Computed values

With r²SCAN, we obtain for the (010) surface of LaAsS3 in Pna21 (ending in S over 2 S, from the bulk band edges) an ionization energy of 5.80 eV. Calculations on the (001) surface of barium copper arsenide (BaCu₂As₂) in I4/mmm, No. 139 (terminated by a half layer of Ba over As) with r²SCAN yield an average surface stress (fxx + fyy)/2 (positive in tension) of 0.7 N/m.